Calculated properties

At the r2SCAN+rVV10 level, a neutral selenium antisite on the tellurium site in MgZnSeTe (R3m) (supercell size: 28 atoms, reference: pure elements) (remark: doubtful: it includes the strain energy of another functional's geometry) shows a formation energy E_f of -0.94 eV.

At the DFT-r2SCAN level, Sr₃Mg₂Au₄Ga₂ (P-3m1) shows an electronic density of states near the Fermi level (within about 0.4 eV) of 0.505 states/eV per atom.

At the DFT-PBEsol level, a sulfur-for-oxygen substitution in Eu₂OI₂ (Ibam) (substituted fraction x = 1/6) shows a substitution energy E_sub of 2.41 eV.

At the DFT-r2SCAN level, a copper-for-tin substitution in Mg₃SnSe₄ (I-42m) (substituted fraction x = 1/5) shows an a of 6.062 Å, a unit cell dimension c of 12.12 Å, an average nearest-neighbor distance at the 4-coordinate dopant site of 2.482 Å and a volume change per atom of -3.892 %.

According to r2SCAN+D3(BJ)-ATM, the (10-10) face of Mg₃RhAg₂ (P-3m1) (11.8 Å thick film) has a vacuum work function of 3.73 eV.

At the DFT-PBEsol level, Ag substituting for In in CrCo2In (Fm-3m) (1 in 8) shows an a of 5.870 Å, an average nearest-neighbor distance at the 8-coordinate dopant site of 2.538 Å and a volume change per atom of -0.774 %.

According to LDA+SOC, the (10-10) surface of CoAl5 (P-3m1) (4.9 Å film) has an electronic density of states near the Fermi level (within about 0.2 eV) of 0.629 states/eV per atom, a largest local spin magnetic moment μ_spin of 0.438 Bohr magnetons and a maximum on-site orbital magnetic moment (absolute value) of 0.029 Bohr magnetons.

At the DFT-PBEsol level, the (001) surface of TlI3 (Pnma) (19.1 Å film) shows a valence band maximum below the vacuum level of 6.09 eV.

According to DFT-r2SCAN, the neutral cobalt vacancy in TiCo₂Ni (P4/mmm) (periodic cell with 32 atoms) (remark: doubtful) has an average outward breathing displacement of the defect's nearest neighbours of -0.013 Å and a largest atomic shift in the host crystal of 0.062 Å.

According to DFT-r2SCAN, the (110) face of Sr₃Cu₂Ge₃ (Cmcm) (7.9 Å thick film) has an electronic density of states near the Fermi level (within about 0.2 eV) of 0.734 states/eV per atom.

According to HSE03, a (110) slab of Pd₂AuZn (thickness ≈ 9 Å, Ag substituted for the outermost Au) has a vacuum work function of 4.57 eV.

At the DFT-HSE06 level, InAu₂SbBi₂ (R3m) (remark: doubtful: it includes the strain energy of another functional's geometry) shows an E_form of -0.03 eV atom⁻¹.

According to DFT-PBEsol, the neutral iron vacancy in FePt₂Ni₅ (Cmmm) (supercell size: 32 atoms, reference: pure elements) has a formation energy E_f of 1.90 eV.

At the DFT-PBEsol level, Fe₆InGaB (P-6) shows a mixing energy relative to Fe₆Ga₂B and Fe₆In₂B in the P-62m structure of 18.35 meV/atom, an isotropic shear modulus μ (Hill approximation) of 58.07 GPa, a polycrystalline Young's modulus (Hill) of 154.8 GPa, a highest zone-center phonon frequency of the computed cell of 607.8 cm^-1, a Voigt-Reuss-Hill Poisson ratio ν_VRH of 0.333 and a longitudinal wave speed c_L in a polycrystal of 5.311 km s⁻¹.

According to DFT-r2SCAN, Sc₅AuAl₄ (P4/mmm) has a calculated energy band gap of 0.00 eV.

According to DFT-r2SCAN, the neutral carbon vacancy (site 8 of 8) in Hf₅Zr₃C₈ (P3m1) (supercell size: 48 atoms, reference: pure elements) has a formation energy E_f of 1.05 eV.

According to optB88-vdW, a neutral Pd-on-Bi antisite in TaPd6Bi (P4/mmm) (32-atom cell) has an electronic density of states near the Fermi level (within about 0.4 eV) of 0.471 states/eV per atom.

At the DFT-PBEsol level, a phosphorus-for-sulfur substitution (site 2 of 2) in a sheet of NiCuS₄ (substituted fraction x = 1/24) shows an electronic density of states near the Fermi level (within about 0.4 eV) of 0.368 states/eV per atom.

At the DFT-PBEsol level, a niobium-for-titanium substitution in cubic titanium trialuminide (substituted fraction x = 1/8) shows a substitution energy E_sub of 0.43 eV.

At the HSEsol level, the (110) face of HfTiGe₄ (C2/m) (5.9 Å thick film) (remark: doubtful: it includes the strain energy of another functional's geometry) shows an E_surf of 1.25 J m-2.

At the r2SCAN+D4 level, a neutral Te vacancy in Mg2Zn2Se3Te (Cm) (32-atom cell) shows a calculated maximum gap around the Fermi energy of 2.151 eV and a calculated occupied-unoccupied gap of 2.151 eV.

At the DFT-HSE06 level, the (100) face of WMo₂Al₈ (C2/m) (13.5 Å thick film) shows a vacuum work function of 4.01 eV.

According to vdW-DF, Nb₅WC₃ (P3m1) has an electronic density of states near the Fermi level (within about 0.4 eV) of 0.457 states/eV per atom.

According to PET-MAD-S 1.6 (machine-learned potential), MgLa₃Al₂ (P4/mmm) has a lowest zone-centre optic mode frequency (negative when imaginary) of 58.42 cm^-1.